RuO$_{2}$(a) → RuO(a) + O(a) on the Ru(0001) surface with a preadsorbed nitrogen density of 5.9 atoms/nm², 1.02 nm² cell | harmonic transition-state theory on r²SCAN+rVV10//rev-vdW-DF2 (remark: the same calculation in rev-vdW-DF2 missed its lab check on clean surfaces' barriers) | log10(k$_{1}$/s⁻¹), forward step, T = 200 °C: 7.3 | log10(k$_{1}$/s⁻¹), forward step, T = 300 °C: 8.2 | log10(k$_{1}$/s⁻¹), forward step, T = 400 °C: 8.9 | log10 of the reverse rate constant in s⁻¹ at 300 °C, per site at unit coverages: 5.0
CCHCHCCHC(ads) → CHCCHCHC(ads) + C(ads) on Rh(111) | harmonic transition-state theory on optB88-vdW//rev-vdW-DF2 (remark: the same calculation in rev-vdW-DF2 missed its lab check on barriers) | log10(k$_{1}$/s⁻¹), forward step, T = 200 °C: 0.8 | log10(k$_{1}$/s⁻¹), forward step, T = 300 °C: 3.0 | log10(k$_{1}$/s⁻¹), forward step, T = 400 °C: 4.6 | log10 of the reverse rate constant in s⁻¹ at 300 °C, per site at unit coverages: 3.3
reaction MoCp(CO)2(NO)* → Mo(cyclo[CCHCHCHCH])(CO)2(NO)* + H* on Mo(110) | harmonic transition-state theory on optB88-vdW//rev-vdW-DF2 (remark: the same calculation in rev-vdW-DF2 missed its lab check on barriers; it probably has a faster way to split) | log10(k$_{1}$/s⁻¹), forward step, T = 200 °C: -7.6 | log10(k$_{1}$/s⁻¹), forward step, T = 300 °C: -4.1 | log10(k$_{1}$/s⁻¹), forward step, T = 400 °C: -1.6 | log10 of the reactive uptake coefficient per gas-surface collision at T = 300 °C: 0.0
reaction IrCp(CO)2* + O* → Ir(cyclo[CCHCHCHCH])(CO)2* + OH* on Ir(211) | harmonic transition-state theory on rev-vdW-DF2 (remark: this method missed its lab check on barriers; a pose with a barely broken bond is lower) | log10 of the forward rate coefficient in s⁻¹ per surface site at 200 °C, for unit coverages of the reactants: -8.4 | log10 of the forward rate coefficient in s⁻¹ per surface site at 300 °C, for unit coverages of the reactants: -4.7 | log10 of the forward rate coefficient in s⁻¹ per surface site at 400 °C, for unit coverages of the reactants: -2.0
SiH$_{3}$SiHSiH$_{3}$(ads) → SiH$_{3}$SiH(ads) + SiH$_{3}$(ads) on C49-TiSi$_{2}$(021) (Si termination, a < c < b) | harmonic transition-state theory on r²SCAN+rVV10//rev-vdW-DF2 (remark: the same calculation in rev-vdW-DF2 missed its lab check on barriers; the saddle has no imaginary mode on a rigid slab) | log10(k$_{1}$/s⁻¹), forward step, T = 200 °C: 8.6 | log10(k$_{1}$/s⁻¹), forward step, T = 300 °C: 9.3 | log10(k$_{1}$/s⁻¹), forward step, T = 400 °C: 9.8 | log10 of the reverse rate constant in s⁻¹ at 300 °C, per site at unit coverages: 3.6
reaction SiF* + H* → HF* + Si* on Si-terminated hexagonal MoSi2(10-11) | harmonic transition-state theory on r²SCAN+rVV10//rev-vdW-DF2 (remark: the same calculation in rev-vdW-DF2 missed its lab check on barriers) | log10 of the forward rate coefficient in s⁻¹ per surface site at 200 °C, for unit coverages of the reactants: -9.9 | log10 of the forward rate coefficient in s⁻¹ per surface site at 300 °C, for unit coverages of the reactants: -5.8 | log10 of the forward rate coefficient in s⁻¹ per surface site at 400 °C, for unit coverages of the reactants: -3.0 | log10 of the reverse rate constant in s⁻¹ at 300 °C, per site at unit coverages: 7.9